Computed values

## near-interface V_O, monoclinic HfO2(001) on amorphous SiO2, 6.2 Å into the amorphous SiO2 from interface 1
TASK results
remark: one site in one model; shallow levels aren't counted; includes a wider rearrangement of the stack
q_stable at EF = E_VBM of monoclinic HfO2: 2 e
q_stable (EF at CBM of m-HfO2): 0.00 e